formula & symmetry & system & observed & method & remark & calculated E_gap [eV] \\
\hline
Mg3Zn2Se5 & R-3m, rhombohedral & - & - & DFT-PBEsol & - & 0.5 \\
Zn3Ga2O6 & R3m, rhombohedral & - & - & RS-DDH & - & 3.4 \\
HgCdSe2 & P3m1, trigonal & on the lattice of HgZnSe2 & - & DFT-HSE06 & - & 0.7 \\
InAl2NAs2 & Imm2, orthorhombic & -2.25% biaxial strain in the (100) plane & - & DFT-PBEsol & - & 0.3 \\
molybdenum dioxide (MoO2) & R3m, rhombohedral & - & - & HSE06+D3(BJ) & - & 1.1 \\
Zn2SSe & P3m1, trigonal & +1% biaxial strain in the (0001) plane, other dimensions held & - & DFT-HSE06 & - & 2.6 \\
CdBi2Te2Se2 & C2, monoclinic & - & - & HISS+SOC & doubtful: the gap is so narrow that the bands may be crossed or inverted & 0.1 \\
Mg2Pb2SnS5 & R3m & - & - & SOGGA & doubtful: the gap is so narrow that the bands may be crossed or inverted & 0.1 \\
Pb4GeTe5 & I4/mmm, tetragonal & - & - & DFT-PBEsol & - & 0.7 \\
Y2ZnIn & P4/mmm, tetragonal & +2.4% uniaxial strain along [001] & - & vdW-DF-cx & - & 0.0 \\
BaPtSnSi2 & I4mm, tetragonal & - & - & DFT-HSE06 & - & 0.0 \\
W2AlGaS8 & Cm, monoclinic & +6.75% shear strain between [010] and [100] & - & DFT (LDA) & - & 0.0 \\
Mg2ZnO3 & Immm & - & - & evGW0@r2SCAN & - & 5.7 \\
Cs2SnHgBr6 & R-3, rhombohedral & +3.6% biaxial strain in the (0001) plane & - & DFT-HSE06 & - & 1.0 \\
In3AlSb4 & P-43m, cubic & - & - & DFT-HSE06 & - & 0.8 \\
Cu2TeI2Br4 & P-1, triclinic & - & - & HSE06+D3(BJ) & - & 2.0 \\
Mg2CdZn3Te6 & P3m1 & - & - & r2SCAN0 & - & 3.1 \\
CdS & R3m & - & CdS (greenockite, P63mc): band gap = 2.4 eV & SCAN+rVV10 & - & 1.5 \\
SnSb2Te4 & R-3m & -0.5% uniaxial strain along [1-100] & - & LC-ωPBE & - & 3.5 \\
Ga2GeTe4 & C2/m & - & - & DFT (LDA) & - & 0.0 \\
Hf2ZrSiO8 & I-42m, tetragonal & on the lattice of Hf2ZrGeO8 & - & r2SCAN+rVV10+SOC & - & 4.6 \\
AlBP2 & Pmn21, orthorhombic & +0.8% uniaxial strain along [001] & - & evGW0@r2SCAN & - & 1.4 \\
ω-niobium & P6/mmm, hexagonal & - & Nb (phase not stated): band gap = 0 eV (a metal, no gap) & HISS & - & 0.0 \\
CsYIn2BrCl5 & P1 & - & - & HISS & - & 4.6 \\